Calculated properties

Si substituting for Al at the Σ11 (113)[1-10] symmetric tilt grain boundary in L12 Al3Sc, substituting on the most compressed Al site, one solute atom per 1.11 nm² by r2SCAN meta-GGA (remark: not checked against measurements) → E_seg vs. substitutional solute in bulk Al3Sc (E_seg < 0: segregation favored) -0.21 eV